DFT results

Compound  Symmetry  Functional  Remark  ΔH_f [eV/atom]
AgScSSe  No. 9  DFT-PBEsol  -  -1.0
MnCoPt3Ni3  No. 115  PW91  doubtful: it includes the strain energy of another functional's geometry  -0.2